First-principles data

the gas-phase protolysis TiF4 + CH3OH → Ti(CH3O)F3 + HF by ωB97M-V//ωB97X-D3(BJ) (remark: this method missed its lab check on transition metals' reaction enthalpies) => ΔG of reaction at 100 °C and 1 bar 21.2 kJ/mol, ΔG of reaction at 200 °C and 1 bar 22.2 kJ/mol, ΔG of reaction at 300 °C and 1 bar 23.2 kJ/mol, ΔG of reaction at 400 °C and 1 bar 24.3 kJ/mol